{"compound": "InAl2GaAs2Sb2", "space_group": "Cm", "method": "r²SCAN", "E_f [eV/atom]": -0.34}
{"compound": "HfZrN2", "space_group": "P63/mmc", "method": "GAM", "remark": "doubtful: it includes the strain energy of another functional's geometry", "E_f [eV/atom]": -1.10}
{"compound": "Ta3Nb3W2C4", "space_group": "P3m1", "system": "B substituting for C (next to 3 Nb and 3 W), 1 in 16", "method": "r²SCAN", "electronic DOS in a window of about ±0.4 eV centered on the Fermi energy [states/eV per atom]": 0.357}
{"compound": "MgZn₃C₄N₈", "space_group": "C2", "method": "PBEsol", "atomic volume [Å³/atom]": 13.2}